Simulation summary

Formula	Case	Functional	Remark	Isotropic component of the ¹⁷⁷Hf hyperfine tensor [MHz]	Dipolar ¹⁷⁷Hf hyperfine coupling constant T (A∥ = a$_{iso}$ + 2T) [MHz]
m-hafnium oxide	carbon–calcium complex (C$_\text{O}$–Ca$_\text{Hf}$), charge 0, spin 1, on the O site with 3 Hf at a mean 2.08 Å, about C1 symmetry, nucleus: Hf with 6 O at 2.02 to 2.28 Å and 1 C at 2.51 Å, 2.51 Å from the atom with the most spin	r2SCAN on HSE06 geometries	the isotropic part lacks core polarization	41.8	4.22